DFT results

| compound | functional | d_reactant(Cr-C), leaving ligand [Å] | total Mayer-Wiberg bond order to the leaving ligand | relaxed force constant of the dissociating bond [N/m] | net Bader charge on the leaving group in the reactant [e] | De to unrelaxed fragments [kJ/mol] |
|---|---|---|---|---|---|---|
| gas-phase reaction Cr(CO)5(N2) → Cr(CO)4(N2) + CO | PBE0-D3(BJ) | 1.895 | 0.77 | 230 | -0.20 | 190 |